Calculated properties

1. W8Ta (I4/mmm): r2SCAN meta-GGA spectral bandwidth of optical hyperbolicity 0.00 eV, chroma C* 3, color coordinate L* 79, a* (+ red, − green) 1, b* color value (+ yellow, − blue) 3, minimum plasma frequency over polarization directions 6.53 eV